First-principles data

* NiPZn in P4/nmm: PET-OMat-S (machine-learned potential) shear modulus (Hill average) 48.07 GPa, Young's modulus (Hill average) 127.2 GPa, elastic constant C11 176.9 GPa, elastic constant C12 63.44 GPa, elastic constant C13 96.23 GPa, elastic constant C33 244.4 GPa
* Br₂CsF₄GeRb in I-4m2: DFT (PBEsol) shear modulus (Hill average) 4.17 GPa, Young's modulus (Hill average) 11.37 GPa, highest zone-centre vibration of the computed cell 552.1 cm⁻¹, energy of mixing from Rb2GeF4Br2 and Cs2GeF4Br2 in the I4/mmm structure 4.039 meV/atom, Poisson's ratio (Hill average) 0.363, longitudinal speed of sound in a polycrystal 2.309 km/s
* In₂NbRh₄Ta₃ in Amm2: PET-OMat-S (machine-learned potential) shear modulus (Hill average) 40.19 GPa, Young's modulus (Hill average) 110.6 GPa, highest zone-centre vibration of the computed cell 220.7 cm⁻¹, energy of mixing from Ta2Rh2In and Nb2Rh2In in the I4/mmm structure -1.444 meV/atom, Poisson's ratio (Hill average) 0.376, longitudinal speed of sound in a polycrystal 4.048 km/s
* Al2NP in R3m: vdW-DF2 shear modulus (Hill average) 63.07 GPa, Young's modulus (Hill average) 156.6 GPa, elastic constant C11 180.7 GPa, elastic constant C12 57.46 GPa, elastic constant C13 44.71 GPa, elastic constant C33 259.5 GPa